When a neutral Pd vacancy (next to 2 Au, 8 Pd and 2 Pt) in PtPd6Au (space group P4/mmm) (32-atom cell) is calculated with DFT-r2SCAN, the density of states within about 0.4 eV of the Fermi level is 1.471 states/eV per atom.